Computed values

r²SCAN gives In on Si's site near Si on Co's site in cubic CoSi₂ [Fm3̄m] (remark: not checked against measurements) a ΔEf relative to substitutional In on the Co sublattice of -0.31 eV.